When the reaction Sn (adatom) + Si (top layer) → Sn (top layer) + Si (adatom) (an adatom's exchange into the top layer) on clean Si0.75Ge0.25(001)-(2×1) strained to Si (−1.0%) (surface supercell of 2.36 nm²) is calculated with transition-state theory on HSE06-D3(BJ)//r²SCAN+rVV10 (remark: not checked against measurements; a spin crossing wasn't calculated; its electronic state is in doubt; one random arrangement of the alloy), the log10 of the rate constant of crossing the barrier in s⁻¹ (400 °C) is 1.3, the log10 of the rate constant of crossing the barrier in s⁻¹ (600 °C) is 3.9, the log10 of the rate constant of crossing the barrier in s⁻¹ (800 °C) is 5.6 and the log10 of the rate constant of crossing the barrier in s⁻¹ (1000 °C) is 6.7.
When an O atom (neighbours In at 2.08 Å (which has 5 O), In at 2.08 Å (5 O), In at 2.12 Å (5 O)) in amorphous InGaZnO4 with a low mass density of 4.75 g cm⁻³ (quenched structure 7, no defects, broadening of 1 eV, energy axis shifted so the ZnO peak matches experiment) is calculated with LAK with a full core hole on r²SCAN geometries (remark: such values missed their lab check; a learned potential made the glass), the onset of the O K-edge absorption (where the cross-section reaches 0.25 Mb) is 531.23 eV, the centroid of the O K-edge absorption (over 528 to 548 eV) is 538.37 eV, the peak energy of the O K-edge absorption (1st of 3 peaks) is 533.0 eV, the peak energy of the O K-edge absorption (2nd of 3 peaks) is 539.8 eV and the peak energy of the O K-edge absorption (3rd of 3 peaks) is 544.3 eV.